Cs5CuSb2 in R-3m by optB88-vdW => cell volume per atom 42.7 Å³ per atom
NiMn₆Pd in #25 by MACE-MPA-0 (machine-learned potential) => cell volume per atom 11.9 Å³ per atom
Mg₃Au₂In in #123 by LDA => cell volume per atom 18.4 Å³ per atom
Ba₂SiTeS₃ in #9 by PBEsol => cell volume per atom 29.1 Å³ per atom
AuAgCuIn₃ in #12 by MACE-MPA-0 (machine-learned potential) => cell volume per atom 20.6 Å³ per atom
HfCoGe in #62 by PBEsol => cell volume per atom 14.7 Å³ per atom
SrCaPdGa in #38 by r2SCAN => cell volume per atom 27.7 Å³ per atom
Ti₂Nb₂CN₃ in #99 by PBEsol => cell volume per atom 10.1 Å³ per atom